amorphous SiO2 surface with OH at an areal density of 4.1 nm⁻², Ru atom (bonded to 2 O of the surface) of the adsorbed product of the step O-H* + O-Ru(C5H5)* → (O)2Ru* + CpH (earlier: RuCp2 binds at O-H and loses Cp as CpH), coverage = 0.69/nm2 by r²SCAN+rVV10 (remark: one small patch, and a learned potential made the glass; the surface is metastable, as it has a lower form; the product may have lower forms) => shortest Ru–O bond length to the surface 1.91 Å, longest Ru–O bond length to the surface 1.92 Å, height along the surface normal, measured from the adsorbate-free slab's topmost heavy atom -0.1 Å